Simulation summary

(101) surface of α-cristobalite SiO₂ with 4.9 Q³ silanols/nm², band of the wag of OH2 bonded to Mg (mixed with the rock of OH2 bonded to Mg; skeletal bend at Si bonded to four O; one mode per cell) at the reacting site before the step Mg-O-H* + HfCl4 → Mg-O-HfCl3* + HCl (earlier: MgCp2 binds at O-H and loses Cp as CpH, then H2O replaces the grafted group's Cp with OH, releasing CpH), in-plane cell area of 1.6 nm²; GGA-PBEsol (remark: such values missed their lab check in r2SCAN+rVV10; other bonds also changed, which the equation doesn't show); harmonic wavenumber 913 cm-1